Calculations on triclinic UH₁₂C₈O₆ [P1̄, #2] with r2SCAN+rVV10 yield a formation energy of -0.83 eV/atom.
With DFT (r2SCAN), we obtain for tetragonal Y₂HfPt₃Si₄ [P4̄m2, #115] a formation energy of -1.08 eV/atom.
Calculations on Rb2LiPuF6 [Fm-3m] with DFT (r2SCAN) yield a formation energy of -3.42 eV/atom.
Calculations on Rb2Ag2SnTe4 [Fmm2] with r2SCAN+rVV10 yield a formation energy of -0.61 eV/atom.
With DFT (r2SCAN), we obtain for monoclinic Zn₃InGa₂ [C2/m, #12] a formation energy of 0.10 eV/atom.
With DFT (r2SCAN), we obtain for MoIrPt [Imm2] a formation energy of -0.31 eV/atom.
Calculations on monoclinic AcAsO₃ [P2₁/m, #11] with DFT (r2SCAN) yield a formation energy of -2.71 eV/atom.
With DFT (r2SCAN), we obtain for tetragonal Ti₃PdN [I4/mcm, #140] a formation energy of -1.12 eV/atom.